First-principles data

| formula | space group | case | functional | remark | result |
|---|---|---|---|---|---|
| Cs2KInBr4 | P2/m | - | PET-OMAD-S (machine-learned potential) | - | wavenumber of the lowest-lying optical phonon at the Brillouin zone centre (negative if imaginary) 22.48 cm⁻¹ |
| Sr3Ca2ZnN3Cl3 | Cm | - | DFT (PBEsol) | - | calculated density 3.916 g/cm^3; average distance from each atom to its closest neighbor 2.468 Å; a-axis length 6.329 Å; cell parameter along the b axis 10.97 Å; c 7.127 Å; interaxial angle β in the conventional cell 107.5 deg |
| ScGa2Al2N5 | R3m | -0.5% isotropic strain within the (0001) plane | DFT (r2SCAN) | without LO-TO splitting | highest Γ-point phonon frequency 811 cm⁻¹ |
| PtPdTl | C2/m | - | DFT (PBEsol) | - | average DOS within approximately ±0.2 eV of the Fermi level 0.333 states/eV per atom; Voigt–Reuss–Hill shear modulus 42.20 GPa; isotropic Young's modulus in the Voigt–Reuss–Hill (VRH) scheme 116.6 GPa; polycrystalline Poisson's ratio ν (Hill average) 0.382; aggregate compressional wave velocity V_P 3.660 km s⁻¹; transverse elastic wave velocity in the polycrystal 1.600 km s⁻¹ |
| Li3AgSr4As4 | I-42m | - | DFT (PBEsol) | - | bulk elastic modulus 47 GPa |
| ScCuIn | P63/mmc | - | hybrid DFT (HSE06) | - | average DOS within approximately ±0.2 eV of the Fermi level 0.450 states/eV per atom; Voigt–Reuss–Hill shear modulus 50.93 GPa; isotropic Young's modulus in the Voigt–Reuss–Hill (VRH) scheme 126.9 GPa; polycrystalline Poisson's ratio ν (Hill average) 0.246; aggregate compressional wave velocity V_P 4.825 km s⁻¹; transverse elastic wave velocity in the polycrystal 2.802 km s⁻¹ |
| RbHS | Cmcm | +1% isotropic strain within the (001) plane | hybrid DFT (HSE06) | - | calculated direct gap E_g,dir 4.190 eV |
| In2Si2O7 | C2/m | -2% [001] uniaxial strain | hybrid DFT (HSE06) | - | longest center-to-vertex distance in the O coordination polyhedron 1.630 Å; mean lateral strain ε_lat 0.696 % |
| Au3AsTe4 | I-42m | - | DFT (r2SCAN) | without LO-TO splitting | highest Γ-point phonon frequency 170 cm⁻¹ |
| BaZn2AlGe | Imm2 | - | DFT (PBEsol) | without LO-TO splitting | highest Γ-point phonon frequency 265 cm⁻¹ |
| BaCrNiAs2 | I-4m2 | +3.6% biaxial strain in the (100) plane, other dimensions held | DFT (PBEsol) | without LO-TO splitting | highest Γ-point phonon frequency 283 cm⁻¹ |
| LiInCu4 | F-43m | - | hybrid DFT (HSE06) | - | ΔE_f -0.1 eV per atom |
| La4Se3SAt4 | Cm | - | rVV10 | - | bulk elastic modulus 26 GPa |
| Cd3Ga3Te2SeI3 | P31m | - | HSE06+D3 | - | calculated band-gap energy 1.7 eV |
| MgSnO3 | P21/m | -1.6% [010] uniaxial strain | hybrid DFT (HSE06) | - | wavenumber of the lowest-lying optical phonon at the Brillouin zone centre (negative if imaginary) 94.26 cm⁻¹ |
| La3In2Ga | P-3m1 | uniaxial [11-20] strain of +1.5%, laterally clamped | PET-OMAD-S (machine-learned potential) | - | elastic strain energy 1.365 meV/atom; axial stress under uniaxial loading (tensile positive) 1.038 GPa |
| Cu2TeI6 | R-3 | - | PET-OMat-S+D3(BJ) (machine-learned potential) | - | Voigt–Reuss–Hill shear modulus 8.69 GPa; isotropic Young's modulus in the Voigt–Reuss–Hill (VRH) scheme 22.53 GPa; C11 43.01 GPa; C12 18.05 GPa; C13 8.43 GPa; C33 22.82 GPa |
| Al2Sn2Si2O11 | P-1 | - | r²SCAN+D3(BJ) | - | low-frequency dielectric constant 8 |
| Ta3Nb5Pt2 | Amm2 | - | hybrid DFT (HSE06) | - | volume per atom 17 Å3/atom |
| In3Ga5Se5S3 | P3m1 | at 2 gigapascals | r²SCAN+D3(BJ) | - | wavenumber of the lowest-lying optical phonon at the Brillouin zone centre (negative if imaginary) 17.54 cm⁻¹ |
| RbIrS2 | P-3m1 | - | DFT (PBEsol) | without LO-TO splitting | highest Γ-point phonon frequency 343 cm⁻¹ |
| MgGeN2 | R-3m | - | DFT (LDA) | - | elastic Debye temperature θ_D 849.9 K |
| BaV2PdO8 | P-3 | -2% isotropic strain within the (11-20) plane | DFT (PBEsol) | - | calculated band-gap energy 1.8 eV |
| BiSbSeTe2 | P2/m | +1.5% [010] uniaxial strain | r²SCAN+D3(BJ) | - | volume per atom 32 Å3/atom |